Computed values

formula & space group & system & functional & theoretical band-gap energy [eV] \\
\hline
cubic In$_2$AuAg & Fm-3m & lattice parameters set to Mg$_2$AuAg values & HSEsol & 0.0 \\